TASK on r2SCAN geometries run on 3C-SiC crystal (F-43m) with 1.5×10²¹ vanadium atoms per cubic centimeter incorporated on 3.12% of its carbon sites, neutral impurities periodically arranged on sites of 3m symmetry, undoped crystal's r2SCAN cell dimensions, no spin-orbit interaction (remark: not checked against measurements; the conduction band edge is ill-defined) finished: energy change from undoped to doped crystal for the lowest majority-spin sublevel of the conduction band minimum = -0.854 eV, spectral weight carried by the lowest component of the split majority-spin conduction band edge = 15 %, energy change from undoped to doped crystal for the second-lowest majority-spin sublevel of the conduction band minimum = -0.748 eV, SW of the second-lowest conduction-band-edge sublevel, majority spin = 32 %, majority-spin doping-induced shift of the third-lowest split conduction band edge level = 0.540 eV, third-lowest split CB-edge level spectral weight, majority spin = 32 %
r2SCAN+rVV10 run on amorphous Si44O66 (SiOₓ, x = 1.5), reaction Si-Si + H2 → Si-H + H-Si of one molecule with one Si-Si bond, at one 2.34 Å bond picked as typical, with the attacked Si bonded to 2 O and 2 Si, and the leaving Si to 4 Si at angles of 96°, 97° and 104° to the bond, in the product (remark: the glass is a bond-switching model) finished: distance d between the Si at the site of attack and the leaving Si = 3.34 angstrom, Si–H distance (attacked atom to the molecule's attacking atom) = 1.47 angstrom, attacking hydrogen–transferred hydrogen separation = 3.73 angstrom, r(leaving Si···transferred H) = 1.51 angstrom